DFT results

Nb4GeC2Sb (P-6m2); r2SCAN; average Bader volume of Nb 13.2 Å³; average Bader volume of Ge 20.2 Å³; average Bader volume of C 11.9 Å³; average Bader volume of Sb 24.3 Å³
Ca2CuAg (P21/m); r2SCAN; C_abs/V of a small sphere in water (400–700 nm) 40 μm²/μm³; C_abs/V of a small sphere in water (700–1350 nm) 6.1 μm²/μm³
Mn2TeS6 (C2/m); r2SCAN+rVV10; magnitude of ms(Mn) with SOC 2.94 μB
GdRuAsO (P4/nmm); r2SCAN; net magnetization 0.00 μB per atom
Sr2AuAl7 (P4mm); r2SCAN; unscreened free-carrier plasma energy ħω_p 4.02 eV; minimum unscreened plasma energy over polarizations 2.19 eV; lowest volume plasmon energy Ep 12.86 eV; Q_LSP (−ε′/ε″) at 633 nm 0.03; percentage of solar radiation absorbed by an opaque slab 40 %; visible light transmission (VLT) through a 10 nm film 17 %
SrTiNbIr2 (I-4m2); r2SCAN; 4d-projected local density of states at the Fermi level per eV per strontium atom 0.40; 3d-projected local density of states at the Fermi level per eV per titanium atom 0.90; 4d-projected local density of states at the Fermi level per eV per niobium atom 0.95; 5d-projected local density of states at the Fermi level per eV per iridium atom 0.22
Mn(NH3)2I2 (C2/m); r2SCAN+U+rVV10 shifted to the HSE06 gap; photon energy at which the direct absorption coefficient reaches 1 μm⁻¹ 4.50 eV; calculated blueshift of the absorption onset from the bandgap 0.21 eV; photon energy at which the direct absorption coefficient reaches 10 μm⁻¹ 4.59 eV; 589 nm absorption coefficient due to k-conserving transitions 0.00 per μm; maximum theoretical PV efficiency for a 0.5-micrometer-thick absorber (direct absorption only) 0.0 %
Sc5BTe4 (I4/m); r2SCAN; density of states at the Fermi energy 0.34 per eV per atom
VMn2Rh3 (Pmmm); r2SCAN; principal component of the electric field gradient at the vanadium site -1.28 ×10²¹ V/m²; EFG asymmetry parameter η at the V site 0.98; modulus of the vanadium nuclear quadrupole coupling e²Qq/h 1.61 MHz; V NQR frequency ν_NQR (highest line) 0.309 MHz; principal component of the electric field gradient at the manganese site -0.94 ×10²¹ V/m²; EFG asymmetry parameter η at the Mn site 0.58
Mo2RhPt6 (C2/m); r2SCAN; single-crystal elastic constant C11 441 GPa; single-crystal elastic constant C12 232 GPa; single-crystal elastic constant C13 193 GPa; single-crystal elastic constant C22 416 GPa; single-crystal elastic constant C23 215 GPa; single-crystal elastic constant C33 435 GPa
C20H24Cl4N2O4Pd (P-1); r2SCAN+rVV10; electron effective mass m* 17.00 m_0
Rb2Ga2P2S9 (Pmn21); HSE06; calculated lowest direct bandgap 3.66 eV; calculated electronic band gap Eg with SOC included 3.66 eV